Simulation summary

Task: estimate the HSE06 hybrid DFT result for cassiterite (SnO2).
Answer: E_f -1.7 eV per atom
When it is measured, the formation enthalpy is -580.7 kJ/mol (tetragonal, 298 K).

Task: estimate the r2SCAN meta-GGA result for orthorhombic LiLa7Fe6C14 (#38).
Answer: E_f -0.2 eV per atom